At the HISS level, Pb7S2Se2Te3 (P-1) shows a theoretical widest gap near the Fermi level of 0.979 eV and a theoretical gap between filled and empty levels of 0.979 eV.
According to DFT-r2SCAN, neutral bismuth on the phosphorus site in Sc4PAsBi2 (P2/m) (32-atom cell) has a mean outward shift of the defect site's first shell of neighbours of 0.182 Å and a largest shift of a host atom of 0.195 Å.
According to DFT-r2SCAN, a Mn2ZnC(11-20) slab (R-3m) (7.0 Å film) has a density of states within about 0.2 eV of the Fermi level of 0.512 states/eV per atom, a spin polarisation near the Fermi level of -11.80 % and a largest spin moment on one atom of 3.284 μB.
According to EV93, a niobium dopant on a tungsten site in Pb2CoWO6 (C2/m) (1 in 4) (remark: not the ground state) has a net spin moment of the cell of 13 μB and a largest spin moment on one atom of 2.746 μB.
At the OFR2 level, CuInSe2 (I-42m) shows a theoretical band gap of 1.2 eV. When CuInSe2 (phase not stated) is measured, the band gap is 1.04 eV (direct, p-type).
At the PET-OMAD-S (machine-learned potential) level, Zr4AuGaN2 (P-6m2) shows a shear modulus (Hill average) of 68.37 GPa, a Young's modulus (Hill average) of 177.7 GPa, an elastic constant C11 of 233.4 GPa, an elastic constant C12 of 95.21 GPa, an elastic constant C13 of 108.6 GPa and an elastic constant C33 of 236.6 GPa.
According to DFT-HSE06, Zn substituting for Al (site 3 of 3) in BaSc4Al5 (P4/mmm) (1 in 20) has a density of states within about 0.4 eV of the Fermi level of 0.440 states/eV per atom.
According to r²SCAN+D3(BJ), NbNiTe5 (Cmcm) has a volume of 26 Å³/atom.